| formula | space group | case | method | remark | result |
|---|---|---|---|---|---|
| cubic ScY₃O | Pm-3m | - | WC | without LO-TO splitting | top zone-centre optical mode 327 cm-1 |
| orthorhombic CdZnPtRh | Pmmm | on the lattice of RhPtZnIn | MS0 | doubtful | mean Fermi velocity ⟨v_F⟩ 5.865 10⁵ m/s |
| rhombohedral Ba₂NI | R-3m | - | r2SCAN meta-GGA | - | lowest zone-center optical phonon frequency (negative if imaginary) 51.91 cm-1 |
| orthorhombic Zn₃Cd₂S₂Se₃ | Imm2 | +1.5% biaxial strain in the (001) plane, other dimensions held | DFT-LDA | - | calculated lowest direct band-gap energy E_dir 0.683 eV |